amorphous-phase InGaZnO4, O atom (bonded to 1 In, 1 Ga and 1 Zn; 3.26 Å from the defect) at an O vacancy (charge +2; the missing O was bonded to 2 In, 1 Ga and 1 Zn; nearest metals Ga at 2.1 Å, In at 2.4 Å, Zn at 2.6 Å, In at 2.8 Å and Zn at 3.2 Å) by LAK on r2SCAN geometries (remark: such values missed their lab check; a learned potential made the glass; includes a lasting rearrangement of the glass) => quadrupole coupling C_Q of ¹⁷O 5.09 MHz